Simulation summary

tetradymite-type Bi2Se2Te, molybdenum-for-bismuth substitution, 1 in every 14 substituted by r²SCAN+rVV10 → lattice parameter along the a axis 4.211 Å, unit-cell parameter c 29.68 Å, mean distance between the dopant and its 6 nearest neighbours 2.763 Å, ΔV_atom/V_atom -1.607 %
Zn3Al in No. 123 by r2SCAN → lattice parameter along the a axis 2.766 Å, unit-cell parameter c 7.758 Å
trirutile Ta2VO6, zirconium-for-tantalum substitution, 1 in every 8 substituted by r2SCAN (remark: not the ground state) → lattice parameter along the a axis 4.762 Å, unit-cell parameter c 9.173 Å, mean distance between the dopant and its 6 nearest neighbours 2.089 Å, ΔV_atom/V_atom 0.273 %
PtSnMoS6 in C2 by r²SCAN+rVV10 → lattice parameter along the a axis 6.257 Å, b 10.84 Å, unit-cell parameter c 5.563 Å, crystal density 5.303 g cm⁻³, average distance from each atom to its closest neighbor 2.422 Å, mean Mo–neighbor distance (6 nearest neighbors) 2.417 Å
MgBiS2Br, (100)-cut slab, around 13 Å in thickness, indices relative to the ordered structure's axes by PBEsol → lattice parameter along the a axis 3.906 Å, b 9.450 Å, average distance from each atom to its closest neighbor 2.548 Å, out-of-plane distance between the outermost atoms 10.93 Å
Mg3Ga2Si3N8 in No. 81, tin-for-gallium substitution (site 1 of 2), 1 in every 4 substituted by r2SCAN → lattice parameter along the a axis 4.544 Å, unit-cell parameter c 8.585 Å, mean distance between the dopant and its 4 nearest neighbours 2.068 Å, ΔV_atom/V_atom 2.704 %
HgZn3Se2Te2 in No. 160, iron-for-zinc substitution (site 2 of 3), 1 in every 12 substituted by r2SCAN → lattice parameter along the a axis 4.230 Å, unit-cell parameter c 42.05 Å, ΔV_atom/V_atom -0.258 %
NbRu2Cu in No. 123, iron-for-ruthenium substitution, 1 in every 16 substituted by r2SCAN (remark: doubtful: the cells may be in different spin or electronic states, so their differences needn't come from the stated change) → lattice parameter along the a axis 3.943 Å, unit-cell parameter c 3.602 Å, mean distance between the dopant and its 12 nearest neighbours 2.707 Å, ΔV_atom/V_atom 0.058 %
Mg2VIn3S8 in R-3m by r2SCAN → lattice parameter along the a axis 7.563 Å, unit-cell parameter c 18.39 Å
Cu3P2O8 in No. 146, antimony-for-phosphorus substitution (site 2 of 2), 1 in every 4 substituted by r2SCAN (remark: not the ground state) → lattice parameter along the a axis 8.002 Å, unit-cell parameter c 8.485 Å, mean distance between the dopant and its 4 nearest neighbours 1.925 Å, ΔV_atom/V_atom 1.909 %
Hf3TiSe5Te3 in P3m1, Cl substituting for Se (site 5 of 5), 20% Cl by r²SCAN+D3(BJ) → lattice parameter along the a axis 3.736 Å, unit-cell parameter c 25.60 Å, mean distance between the dopant and its 3 nearest neighbours 2.657 Å, ΔV_atom/V_atom -2.115 %
Mg2HfZr3N6 in No. 12 by r2SCAN → lattice parameter along the a axis 5.527 Å, b 9.574 Å, unit-cell parameter c 5.520 Å, crystal density 7.052 g cm⁻³, average distance from each atom to its closest neighbor 2.240 Å, lattice parameter β (conventional cell) 109.4 degrees
Ga7AlTe3Se5 in No. 156 by r²SCAN+D3(BJ) → lattice parameter along the a axis 3.878 Å, unit-cell parameter c 32.86 Å
BaRhCoSn2 in P4/nmm by r2SCAN → lattice parameter along the a axis 4.591 Å, unit-cell parameter c 10.61 Å, crystal density 7.971 g cm⁻³, average distance from each atom to its closest neighbor 2.813 Å, mean Ba–neighbor distance (18 nearest neighbors) 3.559 Å
Y3Co2Sn3 in No. 2 by r2SCAN → lattice parameter along the a axis 4.351 Å, b 5.043 Å, unit-cell parameter c 8.523 Å
K2Li2ZrTe4 in No. 5, antimony-for-zirconium substitution, 1 in every 4 substituted by r2SCAN → lattice parameter along the a axis 6.576 Å, b 14.63 Å, unit-cell parameter c 6.563 Å, mean distance between the dopant and its 4 nearest neighbours 2.827 Å, ΔV_atom/V_atom 0.449 %